We ran PBE0-D3(BJ)/SMD//B3LYP-D4 with no outer waters on the aqueous equilibrium [Cu(H2O)6]²⁺ + C3H3N2⁻ ⇌ [Cu(C3H4N2)(OH)(H2O)3]⁺ + 2 H2O (ligand, in any protonation state: pyrazole) (remark: the same calculation in ωB97M-V/SMD missed its lab check; the method's mean absolute error on like measurements is 8.8 log units) and found that its log₁₀ K<sub>bind</sub> (25 °C) is 20.1.
We ran ωB97M-V/SMD//B3LYP-D4 with no outer waters on the aqueous equilibrium [ZrCl(H2O)7]³⁺ + Cl⁻ ⇌ [ZrCl2(H2O)6]²⁺ + H2O (remark: this method missed its lab check; the method's mean absolute error on like measurements is 8.1 log units) and found that its log₁₀ K<sub>bind</sub> (25 °C) is 8.9 and its Δ<sub>r</sub>G⦵(25 °C) is -50.6 kJ mol⁻¹.
When the conversion of [Sn(H<sub>2</sub>O)<sub>5</sub>]²⁺ to [Sn(C<sub>3</sub>H<sub>4</sub>N<sub>2</sub>)(H<sub>2</sub>O)<sub>3</sub>]²⁺ in water with uptake of one C<sub>3</sub>H<sub>4</sub>N<sub>2</sub> and loss of 2 H<sub>2</sub>O (ligand, in any protonation state: pyrazole) is calculated with DLPNO-CCSD(T)/CBS//B3LYP-D4 plus ωB97M-V/SMD solvation with no outer waters (remark: the same calculation in ωB97M-V/SMD missed its lab check; the method's mean absolute error on like measurements is 9.5 log units), the log₁₀ K<sub>bind</sub> (25 °C) is 3.2.
When the aqueous equilibrium [Cu(C2H7NO)(H2O)4]²⁺ + C2H7NO ⇌ [Cu(C2H7NO)2(H2O)2]²⁺ + 2 H2O (ligand, in any protonation state: ethanolamine) is calculated with PBE0-D3(BJ)/SMD//B3LYP-D4 with no outer waters (remark: the same calculation in ωB97M-V/SMD missed its lab check; the method's mean absolute error on like measurements is 8.8 log units), the log₁₀ K<sub>bind</sub> (25 °C) is 8.8.
When [Ru(H<sub>2</sub>O)<sub>6</sub>]³⁺ + C<sub>5</sub>H<sub>5</sub>N ⇌ [Ru(C<sub>5</sub>H<sub>5</sub>N)(H<sub>2</sub>O)<sub>5</sub>]³⁺ + H<sub>2</sub>O in water (ligand, in any protonation state: pyridine) is calculated with ωB97M-V/SMD//B3LYP-D4 with 12 explicit outer waters (remark: this method missed its lab check; the method's mean absolute error on like measurements is 1.8 log units), the log₁₀ K<sub>bind</sub> (25 °C) is 8.9 and the Δ<sub>r</sub>G⦵(25 °C) is -51.0 kJ mol⁻¹.
We ran PBE0-D3(BJ)/SMD//B3LYP-D4 with 12 explicit outer waters on the aqueous equilibrium [Co(H2O)6]³⁺ + C5H7O2⁻ ⇌ [Co(C5H7O2)(H2O)4]²⁺ + 2 H2O (ligand, in any protonation state: acetylacetonate) (remark: the same calculation in ωB97M-V/SMD missed its lab check; the method's mean absolute error on like measurements is 2.2 log units; a ligand is largely a radical, so the oxidation state is only formal) and found that its log₁₀ K<sub>bind</sub> (25 °C) is 19.3.
We ran ωB97M-V/C-PCM//B3LYP-D4 with no outer waters on the aqueous equilibrium [Co(H2O)6]²⁺ + C6H5O3⁻ ⇌ [Co(C6H5O3)(H2O)4]⁺ + 2 H2O (ligand, in any protonation state: maltolate) (remark: the same calculation in ωB97M-V/SMD missed its lab check) and found that its log₁₀ K<sub>bind</sub> (25 °C) is 19.5.
We ran r²SCAN-D4/SMD//B3LYP-D4 with no outer waters on the aqueous equilibrium [AlF3(H2O)3] + F⁻ ⇌ [AlF4(H2O)2]⁻ + H2O (remark: the same calculation in ωB97M-V/SMD missed its lab check; the method's mean absolute error on like measurements is 8.8 log units) and found that its log₁₀ K<sub>bind</sub> (25 °C) is 16.4.
We ran DLPNO-CCSD(T)/CBS//B3LYP-D4 plus ωB97M-V/SMD solvation with no outer waters on the formation of [Au(NH<sub>2</sub>OH)(H<sub>2</sub>O)]⁺ from [Au(H<sub>2</sub>O)<sub>2</sub>]⁺ and NH<sub>2</sub>OH in aqueous solution with release of H<sub>2</sub>O (ligand, in any protonation state: hydroxylamine) (remark: the same calculation in ωB97M-V/SMD missed its lab check; the method's mean absolute error on like measurements is 9.5 log units) and found that its log₁₀ K<sub>bind</sub> (25 °C) is 11.6.
We ran PBE0-D3(BJ)/SMD//B3LYP-D4 with 12 explicit outer waters on the aqueous equilibrium [Sn(H2O)5]²⁺ + C6H4O2²⁻ ⇌ [Sn(C6H4O2)(H2O)2] + 3 H2O (ligand, in any protonation state: catecholate) (remark: the same calculation in ωB97M-V/SMD missed its lab check; the method's mean absolute error on like measurements is 2.2 log units) and found that its log₁₀ K<sub>bind</sub> (25 °C) is 19.2.
When the aqueous-phase ligand substitution [Zn(H<sub>2</sub>O)<sub>6</sub>]²⁺ + C<sub>3</sub>H<sub>2</sub>O<sub>4</sub>²⁻ → [Zn(C<sub>3</sub>H<sub>2</sub>O<sub>4</sub>)(H<sub>2</sub>O)<sub>4</sub>] + 2 H<sub>2</sub>O (ligand, in any protonation state: malonate) is calculated with ωB97M-V/SMD//B3LYP-D4 with no outer waters (remark: this method missed its lab check; the method's mean absolute error on like measurements is 8.1 log units), the log₁₀ K<sub>bind</sub> (25 °C) is 13.0 and the Δ<sub>r</sub>G⦵(25 °C) is -74.3 kJ mol⁻¹.
When the binding of the C<sub>6</sub>H<sub>5</sub>O<sub>3</sub>⁻ anion to [Zn(H<sub>2</sub>O)<sub>6</sub>]²⁺ yielding [Zn(C<sub>6</sub>H<sub>5</sub>O<sub>3</sub>)(H<sub>2</sub>O)<sub>4</sub>]⁺ + 2 H<sub>2</sub>O in water (ligand, in any protonation state: maltolate) is calculated with PBE0-D3(BJ)/SMD//B3LYP-D4 with 12 explicit outer waters (remark: the same calculation in ωB97M-V/SMD missed its lab check; the method's mean absolute error on like measurements is 2.2 log units; a structure keeps a stray imaginary mode), the log₁₀ K<sub>bind</sub> (25 °C) is 9.4.
We ran r²SCAN-D4/SMD//B3LYP-D4 with 12 explicit outer waters on the aqueous equilibrium [Ni(NH3)3(H2O)3]²⁺ + NH3 ⇌ [Ni(NH3)4(H2O)2]²⁺ + H2O (remark: the same calculation in ωB97M-V/SMD missed its lab check; the method's mean absolute error on like measurements is 1.9 log units) and found that its log₁₀ K<sub>bind</sub> (25 °C) is 1.3.
When [Ga(H<sub>2</sub>O)<sub>6</sub>]³⁺ + C<sub>3</sub>H<sub>3</sub>NS ⇌ [Ga(C<sub>3</sub>H<sub>3</sub>NS)(H<sub>2</sub>O)<sub>5</sub>]³⁺ + H<sub>2</sub>O in water (ligand, in any protonation state: thiazole) is calculated with ωB97M-V/SMD//B3LYP-D4 with 12 explicit outer waters (remark: this method missed its lab check; the method's mean absolute error on like measurements is 1.8 log units), the log₁₀ K<sub>bind</sub> (25 °C) is 6.1 and the Δ<sub>r</sub>G⦵(25 °C) is -34.6 kJ mol⁻¹.
We ran r²SCAN-D4/SMD//B3LYP-D4 with no outer waters on the aqueous equilibrium [NbF6]⁻ + F⁻ ⇌ [NbF7]²⁻ (remark: the same calculation in ωB97M-V/SMD missed its lab check; the method's mean absolute error on like measurements is 8.8 log units) and found that its log₁₀ K<sub>bind</sub> (25 °C) is 9.0.
When [Cd(H<sub>2</sub>O)<sub>7</sub>]²⁺(aq) + Cl⁻(aq) ⇌ [CdCl(H<sub>2</sub>O)<sub>5</sub>]⁺(aq) + 2 H<sub>2</sub>O is calculated with ωB97M-V/C-PCM//B3LYP-D4 with no outer waters (remark: the same calculation in ωB97M-V/SMD missed its lab check), the log₁₀ K<sub>bind</sub> (25 °C) is 9.8.